Simulation summary

Q: What does r2SCAN+rVV10 give for interstitial H at the coincidence interface of C54 TiSi2(001) with two sheets of graphene (most stable site, one solute atom per 0.59 nm², matched at 1:4 surface cells, rotated by 0.1°, graphene strained by -2.8% and -3.4%, with a the shortest axis and c the longest) (remark: an idealized interface, with no sites tried inside the graphene)?
A: The shortest H-Si distance from the solute is 1.56 Å, the shortest H-Ti distance from the solute is 2.01 Å, the Bader charge of the H solute is -0.70 e, the Hirshfeld magnetic moment of the H solute is 0.00 μB and the Voronoi volume of the H solute is 14.2 Å³.